crystal & space group & system & experiment & functional & remark & result \\
\hline
Na7O3(OH) & R3m & - & - & DFT (r2SCAN) & - & average volume per atom 13.8 A^3/atom \\
Li₈TaO₆ & P1̄, No. 2 & - & - & hybrid DFT (HSE06) & - & calculated band gap 1.72 eV \\
RbTiO₂ & R3̄m, No. 166 & - & - & DFT (r2SCAN) & - & elastic shear modulus 61 GPa; E 155 GPa \\
half-Heusler HfRhAs & F-43m & (311) surface & - & DFT (r2SCAN) & may be polar & surface energy 2.05 J/m² \\
Sn(SeO₃)₂ & P3̄, No. 147 & - & - & r²SCAN+rVV10 & - & enthalpy of formation -1.14 eV/atom \\
NaZn4Ga & P-6m2 & - & - & r²SCAN+rVV10 & - & bulk modulus B0 61 GPa \\
Cr₄GeS₈ & I4̄m2, No. 119 & - & - & DFT (r2SCAN) & - & magnetic moment per atom 0.00 μ_B/atom \\
(0 3 1) MgPt₃Sn₅ surface & Imm2, No. 44 & slab: large & - & BEEF-vdW, on RPBE's structures & - & ΔE_ads of O* (DFT, BEEF-vdW) 0.40 eV; BEEF-vdW adsorption energy of CO -0.70 eV; ΔE_O* − ΔE_CO* (BEEF-vdW) 1.10 eV \\
Cd2Al4Cr3Te12 & C2/m & (001) surface & - & r²SCAN+rVV10 & - & surface energy 0.12 J/m² \\
Bi₂O₃ & P4/nmm, No. 129 & - & Bi2O3 (β (tetragonal)): Young's modulus = 90 GPa (490 nm film on fused quartz, (021) oriented, nanoindentation) & r²SCAN+D4 & - & elastic shear modulus 32 GPa; E 80 GPa \\
Zr14NbAg2Hg2Sn & P42/m & (111) surface & - & r²SCAN+rVV10 & - & surface energy 2.08 J/m² \\
MgZn2Be3S6 & Pna21 & (120) surface & - & DFT (r2SCAN) & - & surface energy 0.55 J/m² \\